Q: What does r2SCAN give for O(C)–H(i) in 4H-SiC (P6_3mc) (4H polytype, charge +1, C1 symmetry, local vibrational mode: the 3rd highest of 4, a bend or wag of H across its bonds to Si and Si) (remark: the structure may be metastable in r2SCAN; may lie within the host's longitudinal optical band)?
A: The proportion of the vibrational mode's kinetic energy localised on the hydrogen of the defect is 0.59, the modal KE fraction (nearby C, higher value of 2) is 0.17, the modal KE fraction (nearby C, lower value of 2) is 0.16 and the angle of the mode eigenvector to the crystallographic c axis at the defect's hydrogen atom is 47 °.

Task: estimate the r²SCAN+rVV10 result for tetragonal (P42/nmc) Hf0.5Zr0.5O2 with Ca on 6.25% of the cation sites and compensating vacancies on 3.12% of the O sites (clamped to the polar phase's (001) plane at -2% biaxial strain, in its own lowest orientation, one quasi-random Hf15Zr15Ca2O62 cell) (remark: the tetragonal cell is distorted, and is tetragonal only on average).
Answer: effective coordination number around O 3.5 and mean bond length at O sites 2.140 Å

Task: estimate the r2SCAN result for Hf(In) in cubic In2O3 (indium site of C2 point symmetry, defect with charge +1 e).
Answer: minimum principal value of the onsite force-constant tensor Φii of the hafnium atom 22.4 eV/Å², on-site force constant of Hf along the intermediate principal axis 23.5 eV/Å² and on-site force constant of Hf along the stiffest direction 23.9 eV/Å²

Task: estimate the transition-state theory on r²SCAN+rVV10 result for the reaction Zr(NMe2)4 → Zr(NMe2)3* + NMe2* (Zr(NMe2)4 = tetrakis(dimethylamido)zirconium) at a full inhibitor layer of (dimethylamino)trimethylsilane (bound by SiMe3(NMe2) + H* → SiC3H9* + C2H7N; 3.0 per nm²), less one molecule per cell, on hydroxylated m-ZrO2(-111), bridging OH coverage 4.5 nm⁻² (supercell area 1.33 nm², p_gas = 10 Pa) (remark: not checked against measurements; from a constrained structure, not a true saddle; other bonds change too; the product can fall back, so it assumes a further step that takes 1 s; with estimated vibrations).
Answer: common logarithm of the net per-site reaction rate in s⁻¹ at 150 °C, competition from other reactions ignored -5.3, common logarithm of the net per-site reaction rate in s⁻¹ at 250 °C, competition from other reactions ignored -6.8 and common logarithm of the net per-site reaction rate in s⁻¹ at 350 °C, competition from other reactions ignored -9.1

Q: What does LAK on r²SCAN geometries give for an O atom (bonded to 2 Ga and 1 Zn; 3.03 Å from the defect) at an O vacancy (charge 0; the missing O was bonded to 1 In, 2 Ga and 1 Zn; nearest metals Ga at 1.5 Å, Ga at 1.7 Å, Zn at 2.2 Å, In at 2.4 Å and Ga at 3.5 Å) in InGaZnO4 (amorphous) (remark: such values missed their lab check; a learned potential made the glass)?
A: The electric quadrupole coupling constant C_Q of the O-17 nucleus is 5.61 MHz.

Task: estimate the RPBE//r²SCAN+rVV10 result for the etch step (*N)2(*NH)SiF + HF(g) + H2O(g) → (*N)(*NH)SiF2 + *NH + H2O(g) (HF breaking the Si-N back bond (to *N), with H2O as the proton's relay) on amorphous Si3N4 substrate covered with NH2 at 4.3 per nm² and NH at 4.3 per nm² (cleavage of the 1.78 Å bond of the Si initially coordinated by F at 1.61 Å and N at 1.70, 1.78 and 1.82 Å, cell area 1.16 nm²) (remark: not checked against measurements; one patch of a glass that a learned potential made; one site of one small amorphous model; the surface is metastable, as it has a lower form).
Answer: co-adsorption energy of the two reactant molecules (negative if bound) -0.69 eV and ΔEr for the most favorable site identified (isolated reactants → isolated products) -1.71 eV

Task: estimate the HSEsol result for V(C)–H(i) in C (Fd-3m) (charge-state-specific ground-state geometry).
Answer: V_rel (q = 0) 2.3 Å3, biaxial strain coefficient of the defect formation energy ((001) plane, tensile positive), lowest value over all orientations, charge state 0 -167 meV/%, biaxial strain coefficient of the defect formation energy ((001) plane, tensile positive), highest value over all orientations, charge state 0 -95 meV/%, lowest slope of formation energy vs. tensile strain among defect orientations, uniaxial stress along [110], charge 0 -96 meV/% and strain derivative of the defect formation energy for uniaxial stress along [110] (tensile strain positive), charge state 0, maximum over defect orientations -14 meV/%

Task: estimate the PBE0-D3(BJ)//ωB97X-D3(BJ) result for the gas-phase dissociation [GaI3]2 → GaI3 + GaI3 (remark: not checked against measurements).
Answer: bond dissociation energy at 0 K 0.90 eV

Task: estimate the transition-state theory on rev-vdW-DF2//r²SCAN+rVV10 result for the reaction Si-H* + Ru(tmm)(CO)3 → Si-Ru(CO)3(tmm·H)* (Ru(tmm)(CO)3 = tricarbonyl(trimethylenemethane)ruthenium) at a full inhibitor layer of butylphosphonic acid (bound by BuPO3H2 + H* → PC4H10O3* + H2; 5.1 per nm²) on Si(100)-(2×1) with two H per dimer, one on each dimer atom (supercell area 1.18 nm², p_gas = 10 Pa) (remark: not checked against measurements; a surface atom is drawn up, over an unknown barrier; from a constrained structure, not a true saddle; its electronic state is in doubt; other bonds change too; with estimated vibrations).
Answer: log10 of the rate constant from the adsorbed state in s⁻¹ at 250 °C -41.8

Q: What does HSE06 on r²SCAN geometries give for an In atom (bonded to 4 O; to 5 O without the defect; 3.87 Å from the defect) at an O vacancy (charge 0; the missing O was bonded to 1 In and 2 Ga; nearest metals Ga at 1.5 Å, Ga at 1.6 Å, In at 2.3 Å, In at 3.5 Å and Ga at 3.6 Å) in amorphous indium gallium oxide with an atomic In:Ga ratio of 1:1 (remark: such values missed their lab check, which had only other elements; a learned potential made the glass; includes a lasting rearrangement of the glass)?
A: The ¹¹⁵In NMR quadrupolar coupling parameter C_Q is -329 MHz.

Q: What does PBEsol give for P substitutionals on Si sites at the (113) TB in C54 TiSi2 (1.4 nm⁻² solute, setting a < b < c) (remark: not checked against measurements)?
A: The E_seg at the most stable site vs. the same site type in bulk TiSi2 (negative if bound) is -0.20 eV.

Task: estimate the r²SCAN-D4//ωB97X-D3(BJ) result for the gas-phase dissociative ionization e⁻ + RhF(NH2) → Rh(NH2) + F⁺ + 2 e⁻ (remark: not checked against measurements; a ground state's spin is unsure).
Answer: thermochemical threshold at 0 K 21.94 eV

Task: estimate the transition-state theory on r²SCAN+rVV10 result for the reaction Ru(EtCp)2 → C14H17Ru* + H* (by C-H scission; Ru(EtCp)2 = bis(ethylcyclopentadienyl)ruthenium) at a full inhibitor layer of pivalic acid (bound by tBuCOOH → C5H9O2* + ½ H2; 3.8 per nm²) on clean (0001) surface of ruthenium (supercell area 1.57 nm², p_gas = 10 Pa) (remark: not checked against measurements; an unconfirmed saddle; the inhibitors move aside, over an unknown barrier; with estimated vibrations).
Answer: Arrhenius Ea of the reaction from the adsorbed state at 250 °C 0.72 eV, log10(A / s⁻¹) for the reaction from the adsorbed state at 250 °C 12.8, log10 of the rate constant from the adsorbed state in s⁻¹ at 250 °C 5.9, log10 of the reverse rate constant in s⁻¹ at 250 °C 8.3 and log10 of the reactive sticking probability at 250 °C -7.0

Q: What does optB88-vdW//rev-vdW-DF2 give for the elementary step NH3* + Br* → NH2* + HBr* on Mo(111) (remark: the same calculation in rev-vdW-DF2 missed its lab check)?
A: The activation energy relative to the separately adsorbed reactants is 2.00 eV.

Task: estimate the B3LYP-D4/C-PCM with no outer waters result for [MoO(O2)2(OH)]- (solvent: water) (roughly pentagonal pyramidal, singlet, ligand bound by 4 O; ligand, in any protonation state: peroxide).
Answer: shortest molybdenum–ligand oxygen bond distance 1.944 Å, longest bond length from Mo to the ligand's O 1.951 Å, Mo–O distance (terminal oxo) 1.684 Å and d(Mo–OH) 1.957 Å

Q: What does HISS give for a near-interface Si dangling bond with three Si back-bonds at Si2N2O/Si(001) (1.0 Å into the Si from interface 2, total charge 0, reaction: Si• + HF → Si-F + H) (remark: one path at one site in one model; a route with other bond changes is lower; the released atom ends up bonded, not free; an end point may not be fully relaxed; not checked against measurements)?
A: The ΔE‡ (forward) is 1.19 eV and the energy of the transition state relative to the final state is 1.75 eV.